Calculated properties

With r2SCAN meta-GGA, we obtain for Zr3Te [No. 82] a magnetic moment per atom of 0.00 μB/atom. With r²SCAN+rVV10, we obtain for Ba3N [No. 193] a ΔEf of -0.48 eV per atom. With r²SCAN+rVV10, we obtain for MgFeO2(OH)2 [No. 1] a ΔEf of -1.72 eV per atom. Calculations on Tl3Ag2CuTe3 [No. 189] with r²SCAN+rVV10 yield a ΔEf of -0.19 eV per atom.